According to DFT (r2SCAN), Fr2KScCl6 [Fm-3m, cubic] (on the lattice of Fr2KAlCl6) has an onset energy of strong light absorption (abs. coeff. 10/μm) of 4.915 eV, a spectral reflectance at 589 nm of 8.096 %, an index of refraction n for 589 nm light of 1.795, an imaginary refractive index (589 nm) of 0.000, an index of refraction n for 193 nm light of 2.250 and an imaginary refractive index (193 nm) of 0.213.
According to DFT (PBEsol), LuAsO4 [I4_1/amd, tetragonal] has an onset energy of strong light absorption (abs. coeff. 10/μm) of 4.872 eV, a spectral reflectance at 589 nm of 11.78 %, an index of refraction n for 589 nm light of 2.045, an imaginary refractive index (589 nm) of 0.000, an index of refraction n for 193 nm light of 2.374 and an imaginary refractive index (193 nm) of 0.462.